Simulation summary

Gd₂AgZn (space group P4/mmm), (110) surface, thickness t = 7.6 Å | HSE06 hybrid DFT | D(E) averaged from about 0.2 eV below to about 0.2 eV above EF: 0.699 states/eV per atom | spin polarisation in the vicinity of the Fermi level: 17.19 % | largest atomic spin magnetic moment: 7.465 μB
Sc2NiAl4Ge2 (space group I4/mmm), (001) surface, 9.3 Å film | vdW-DF3-opt1 | D(E) averaged from about 0.2 eV below to about 0.2 eV above EF: 0.597 states/eV per atom
Pt3Ni5 (space group P4/mmm), (110) surface, 5.6 Å film | r2SCAN meta-GGA | D(E) averaged from about 0.2 eV below to about 0.2 eV above EF: 1.080 states/eV per atom | spin polarisation in the vicinity of the Fermi level: -75.23 % | largest atomic spin magnetic moment: 1.027 μB
YZrAs, slab model of the (100) surface, thickness ≈ 8 Å, indices referred to the ordered cell | r2SCAN meta-GGA | D(E) averaged from about 0.2 eV below to about 0.2 eV above EF: 1.100 states/eV per atom
Y₃Ag₂Al (space group P4/mmm) | SOGGA | D(E) averaged from about 0.2 eV below to about 0.2 eV above EF: 0.674 states/eV per atom
SrCaPdGa (space group Amm2), (010) surface, thickness t = 10.9 Å | HSE06 hybrid DFT | D(E) averaged from about 0.2 eV below to about 0.2 eV above EF: 0.523 states/eV per atom
CaPd₄Bi₂ (space group P4₂/mnm), (100) surface, thickness t = 4.0 Å | r2SCAN meta-GGA | D(E) averaged from about 0.2 eV below to about 0.2 eV above EF: 0.761 states/eV per atom
Fe₆SiGe₂ (space group P6̄2m), (101̄0) surface, thickness t = 5.6 Å | PBEsol+SOC | D(E) averaged from about 0.2 eV below to about 0.2 eV above EF: 0.890 states/eV per atom | largest atomic spin magnetic moment: 2.475 μB | highest atom-resolved orbital moment mL in absolute value: 0.078 μB
Ag₃MnF₇, slab model of the (010) surface, ~11 Å thick, indexed on the ordered crystal's axes, outermost Ag replaced by Cu | GGA-PBEsol | D(E) averaged from about 0.2 eV below to about 0.2 eV above EF: 0.185 states/eV per atom | spin polarisation in the vicinity of the Fermi level: 95.35 % | largest atomic spin magnetic moment: 2.812 μB
KFeAs (space group P4/nmm), (100) surface, 7.7 Å film | GGA-PBEsol | D(E) averaged from about 0.2 eV below to about 0.2 eV above EF: 0.712 states/eV per atom | spin polarisation in the vicinity of the Fermi level: -18.46 % | largest atomic spin magnetic moment: 1.808 μB
Bi3SbTe2 (space group C2/c), (010) surface, 7.0 Å film | GGA-PBEsol | D(E) averaged from about 0.2 eV below to about 0.2 eV above EF: 0.485 states/eV per atom
Sc₅Al₃ (space group I4/mmm), (100) surface, thickness t = 4.3 Å | DFT-LDA | D(E) averaged from about 0.2 eV below to about 0.2 eV above EF: 1.626 states/eV per atom
UPdGa (space group P6̄2m), (101̄0) surface, thickness t = 11.7 Å | DFT-LDA | D(E) averaged from about 0.2 eV below to about 0.2 eV above EF: 2.223 states/eV per atom | spin polarisation in the vicinity of the Fermi level: 69.47 % | largest atomic spin magnetic moment: 2.245 μB
CsF₂ (space group I4/mmm), (001) surface, thickness t = 17.8 Å | DFT-LDA | D(E) averaged from about 0.2 eV below to about 0.2 eV above EF: 0.499 states/eV per atom
RuB (space group Immm) | r2SCAN meta-GGA | D(E) averaged from about 0.2 eV below to about 0.2 eV above EF: 0.293 states/eV per atom | Fermi-surface average of vF: 6.508 10⁵ m/s
NbRuCu (space group I4mm), (110) surface, thickness t = 4.6 Å | r²SCAN+D3(BJ)-ATM | D(E) averaged from about 0.2 eV below to about 0.2 eV above EF: 0.889 states/eV per atom
FePtNi, slab model of the (100) surface, ~8 Å thick, indexed on the ordered crystal's axes, outermost Fe replaced by Pd | r2SCAN meta-GGA | D(E) averaged from about 0.2 eV below to about 0.2 eV above EF: 0.712 states/eV per atom | spin polarisation in the vicinity of the Fermi level: -59.16 % | largest atomic spin magnetic moment: 3.246 μB
LaYGe₃ (space group Cmcm), (001) surface, thickness t = 4.0 Å | HSE06 hybrid DFT | D(E) averaged from about 0.2 eV below to about 0.2 eV above EF: 0.550 states/eV per atom
V₃C, slab model of the (100) surface, around 8 angstroms thick, outermost vanadium swapped out for niobium | HSE06 hybrid DFT | D(E) averaged from about 0.2 eV below to about 0.2 eV above EF: 0.442 states/eV per atom
MgPtPdAl (space group F4̄3m), (110) surface, thickness t = 17.4 Å | r2SCAN meta-GGA | D(E) averaged from about 0.2 eV below to about 0.2 eV above EF: 0.378 states/eV per atom
Pd₄Al (space group P2₁3), (001) surface, thickness t = 9.9 Å | GGA-PBEsol | D(E) averaged from about 0.2 eV below to about 0.2 eV above EF: 0.589 states/eV per atom
Y₆RhZn₅ (space group Cmmm), (010) surface, thickness t = 7.4 Å | r2SCAN meta-GGA | D(E) averaged from about 0.2 eV below to about 0.2 eV above EF: 0.813 states/eV per atom
NiIn₆Bi₂ (space group P6̄2m), (101̄0) surface, thickness t = 6.9 Å | DFT-LDA (remark: doubtful) | D(E) averaged from about 0.2 eV below to about 0.2 eV above EF: 0.471 states/eV per atom
NbIr3 (space group Pm-3m) | BLYP | D(E) averaged from about 0.2 eV below to about 0.2 eV above EF: 0.405 states/eV per atom | Fermi-surface average of vF: 6.254 10⁵ m/s